r2SCAN+rVV10//rev-vdW-DF2 gives the reaction CH3CH* → CH3* + CH* on N/Ti-terminated TiN(100) (remark: not checked against measurements) a ΔEr (each adsorbed species calculated separately) of 0.47 eV.
r2SCAN on r2SCAN+rVV10 geometries gives the reaction B-O + HCl → B-Cl + H-O of one molecule with one B-O bond in borophosphosilicate glass with three B and two P to 14 Si (modelled as Si28B6P4O75) (at one 1.35 Å bond picked for a low product, with the attacked B bonded to 3 O, and the leaving O to 1 B and 1 Si at an angle of 134° to the bond) (remark: the same calculation in r2SCAN+rVV10 missed its lab check on reaction energies; the glass is a bond-switching model; the attacked bond doesn't fully break) a ΔEr with respect to the isolated gas molecule and the empty glass host (exothermic if < 0) of -0.21 eV.
optB88-vdW//rev-vdW-DF2 gives the reaction TaH2* → TaH* + H* on Si-terminated TaSi2(10-12) (remark: this method puts whole depositions too far uphill; the surface itself rearranges) a ΔEr (each adsorbed species calculated separately) of 0.24 eV.
HSE06-D3(BJ)//r2SCAN+rVV10 gives the reaction Ru(cymene)(chd) → Ru(cymene)* + chd (Ru(cymene)(chd) = (1,3-cyclohexadiene)(p-cymene)ruthenium) on non-crystalline Al2O3 with 7.2 surface OH groups per square nanometer (in-plane cell area 1.11 nm²) (remark: not checked against measurements; one patch of a glass that a learned potential made; the adsorbed product is no minimum; the slab has a lower form) an adsorbed-product state energy with respect to the isolated reactants of 1.28 eV.